Task: estimate the DFT-r2SCAN result for an O atom (bonded to 1 In, 1 Ga and 1 Zn; 3.20 Å from the defect) at interstitial H (charge -1; as H on metal; nearest metals Ga at 1.6 Å, In at 2.7 Å, Ga at 2.7 Å, Ga at 2.9 Å and Zn at 2.9 Å) in amorphous InGaZnO4 of low density (5.24 g/cm³) (remark: not checked against measurements; a learned potential made the glass; usually not the lowest form at this charge; without the cell's charged background, about 0.2 eV higher per unit of positive charge; with the core hole its sign may differ).
Answer: initial-state O 1s binding-energy shift (relative to its element's mean in the defect-free film) -0.06 eV and initial-state O 1s binding-energy shift (relative to the same atom without the defect) -0.13 eV

Task: estimate the DFT-r2SCAN result for an O atom (bonded to 4 In; 3.49 Å from the defect) at an O vacancy (charge +2; the missing O was bonded to 3 In and 1 Zn; nearest metals Zn at 1.9 Å, In at 2.3 Å, In at 2.4 Å, In at 2.6 Å and In at 3.4 Å) in amorphous In-Ga-Zn oxide (In:Ga:Zn = 3:1:2) (remark: not checked against measurements; a learned potential made the glass; includes a lasting rearrangement of the glass; without the cell's charged background, about 0.2 eV higher per unit of positive charge; with the core hole its sign may differ).
Answer: initial-state O 1s binding-energy shift (relative to its element's mean in the defect-free film) -0.41 eV and initial-state O 1s binding-energy shift (relative to the same atom without the defect) -0.28 eV